[GGA-PBEsol] Ta4NbWP6 in Imm2, neutral Nb-on-Ta antisite (site 2 of 4), 36-atom cell: electronic DOS in a window of about ±0.4 eV centered on the Fermi energy = 0.239 states/eV per atom
[GGA-PBEsol] orthorhombic ClGdO3Se in Pnma, point defect P_O (2-fold site), 1 out of 12: substitution energy = 5.07 eV
[HISS] monoclinic Mo2ReSSe5 in Cm, 2D form, 1 ML (remark: doubtful): WF = 4.38 eV
[GGA-PBEsol] tetragonal Fe3NiPt2(110) surface in P4/mmm, 3.7 Å thick film (remark: doubtful): spin polarisation in the vicinity of the Fermi level = -55.67 %
[GGA-PBEsol] tetragonal Au3Ni4 in I4/mmm: atomic volume = 13.3 A^3/atom
[r²SCAN] monoclinic CsLiMgS2 in C2/m, point defect Te_S (5-fold site), 1 out of 12: substitution energy = 1.49 eV
[MACE-MPA-0 (machine-learned potential)] RbKCd2As2 in P-3m1: K0 = 27 GPa
[HSE06] rhombohedral Cs3F3O3Te in R3: unit cell dimension a = 6.778 Å, c-axis length = 16.62 Å